DFT results

formula & symmetry & theory & E$_{form}$ [eV/atom] \\
\hline
RbKCu2Se2 & P-3m1 & DFT (r2SCAN) & -0.80 \\
CuBO$_2$ & C2/m & DFT-PBEsol & -1.56 \\